Simulation summary

crystal & symmetry & theory & theoretical band gap [eV] \\
\hline
HgZnS2 & Cm & GW (G0W0@r2SCAN) & 1.61 \\